- Ga-Zn-O in the amorphous phase (Ga:Zn at. ratio 5:1), Ga atom (with a share of the trapped electrons; neighbours O at 1.84, 1.90 and 1.91 Å; nearest metal Ga at 2.44 Å; 4.29 Å from the defect) at interstitial H (charge -1; as a hydroxyl; nearest metals Ga at 2.2 Å, Zn at 2.5 Å, Ga at 2.5 Å, Ga at 2.7 Å and Ga at 3.1 Å): r2SCAN (remark: a learned potential made the glass; metals trap two of the electrons; includes a lasting rearrangement of the glass) change in s-orbital occupation in the atomic sphere relative to the same atom in the defect-free structure 0.11